DFT results

Compound; Symmetry; Functional; Result
triclinic C10H16Ag2I4N4; P-1, no. 2; r2SCAN+rVV10; "hydrostatic pressure coefficient of the energy gap 28.0 meV/GPa; calculated bandgap volume deformation potential αV -0.37 eV; calculated V(∂Eg^dir/∂V) -0.25 eV; bulk modulus of elasticity 13.3 GPa"
hexagonal NaSnN; P6_3mc, no. 186; r2SCAN+rVV10; "hydrostatic pressure coefficient of the energy gap 80.3 meV/GPa; calculated bandgap volume deformation potential αV -4.72 eV; calculated V(∂Eg^dir/∂V) -4.35 eV; bulk modulus of elasticity 58.8 GPa"
triclinic CsTlSnS3; P-1, no. 2; r2SCAN+rVV10; CBM effective mass 1.30 m0
tetragonal Hf2CoZn; P4/mmm, no. 123; DFT-r2SCAN; "Hf 5d electron count per atom (filled states) 3.4; occupied Hf 5d band center relative to the Fermi level -2.22 eV; Co 3d electron count per atom (filled states) 7.7; occupied Co 3d band center relative to the Fermi level -2.57 eV; Zn 3d electron count per atom (filled states) 9.9; occupied Zn 3d band center relative to the Fermi level -7.35 eV"
tetragonal BaZn2GeSi; I4mm, no. 107; DFT-r2SCAN; "shear modulus 45.3 GPa; elastic modulus (E) 110 GPa; Poisson's coefficient ν 0.21; D_calc 5.84 g/cc; bulk modulus of elasticity 63.6 GPa; universal anisotropy factor AU 0.20"
orthorhombic ThSiH; Cmcm, no. 63; DFT-r2SCAN; "CIELAB lightness L* 74; a* (CIELAB colour) 2; b* 5; CIELAB chroma 5"
tetragonal CsTlGeTe5; I4/mcm, no. 140; r2SCAN+rVV10; "average Bader volume of Cs 35.5 Å³; average Bader volume of Tl 28.9 Å³; average Bader volume of Ge 19.1 Å³; average Bader volume of Te 38.7 Å³"
MgPtF6; R-3; DFT-HSE06; "calculated minimum vertical gap between the valence and conduction bands 4.73 eV; calculated fundamental gap including spin–orbit effects 4.60 eV; calculated smallest direct gap including spin–orbit coupling (SOC) 4.62 eV"
hexagonal TiCrC; P-62m, no. 189; DFT-r2SCAN; "Ti 3d projected DOS at the Fermi level (states/eV per Ti atom) 0.25; Cr 3d projected DOS at the Fermi level (states/eV per Cr atom) 0.33; C 2p projected DOS at the Fermi level (states/eV per C atom) 0.049"
orthorhombic Ra2Sc2O5; Pbam, no. 55; DFT-r2SCAN; "average Bader charge of Ra 1.56 e; average Bader charge of Sc 2.01 e; average Bader charge of O -1.43 e"
monoclinic TlCu2BrCl2; P2_1/m, no. 11; r2SCAN with spin–orbit coupling; "energy separation of the spin-split valence bands 0.00 meV; VB spin-splitting coefficient α 0.00 eV Å; conduction-electron spin splitting 0.00 meV; linear spin-splitting coefficient of the conduction band 0.00 eV Å"
tetragonal Nb2Co2Pd; P4/mbm, no. 127; DFT-r2SCAN; "shear modulus 95.0 GPa; elastic modulus (E) 246 GPa; Poisson's coefficient ν 0.29; D_calc 9.56 g/cc; bulk modulus of elasticity 198 GPa; universal anisotropy factor AU 0.07"
tetragonal Sc6RuRh; I4/mmm, no. 139; DFT-r2SCAN; "450 nm reflectance 42 %; 550 nm reflectance 43 %; 633 nm reflectance 43 %; 650 nm reflectance 44 %"
LaBi2O4Br; P4/mmm; DFT-r2SCAN; "energy above the ground-state hull 0.0 meV atom⁻¹; cohesion energy 4.77 eV per atom; D_calc 7.83 g/cc; formation energy with SOC -2.012 eV per atom"
FeCoAs; P-62m; DFT-r2SCAN; magnetic moment 0.0 μB per atom
Sc4COS2; P2/m; DFT-r2SCAN; "volume-normalized absorption cross section of a small nanosphere in water (400–700 nm) 17 μm²/μm³; volume-normalized absorption cross section of a small nanosphere in water (700–1350 nm) 18 μm²/μm³"